First-principles data

| Formula | Symmetry | Method | Calculated bandgap [eV] | expt. |
|---|---|---|---|---|
| GeHfO8Zr2 | P-4m2 | HSE06@PBE | 2.25 | - |
| cubic BaTiO3 | Pm-3m | HSE03 | 2.93 | band gap 3.41 eV (thermal gap from high-temperature equilibrium conductivity (above 600 C), conductivity minimum vs PO2) |